Calculated properties

Calculations on Ni at the Ti position in anatase (TiO2) (charge +1, spin 1/2, about Cs symmetry, nucleus: Ni with 6 O at 1.84 to 1.88 Å, part of the defect, 1.84 Å from the atom with the most spin) with DD-PBE0 on HSE06 geometries (remark: transition-metal guests' couplings missed their lab check; a lower, rearranged state exists) yield an isotropic component of the nickel-61 hyperfine tensor of 17.0 MHz and a ⁶¹Ni anisotropic hyperfine coupling (A∥ − A_iso)/2 of 3.88 MHz.
With r2SCAN on HSE06 geometries, we obtain for Ni at the Al position in sapphire (Al2O3) (charge -2, spin 1/2, about C1 symmetry, nucleus: Ni with 4 O at 1.97 to 2.24 Å, part of the defect and with the most spin) (remark: transition-metal guests' couplings missed their lab check; much of the isotropic part may be the PAW potential's error; the orbital term is left out, and may be large) an isotropic component of the nickel-61 hyperfine tensor of 69.4 MHz.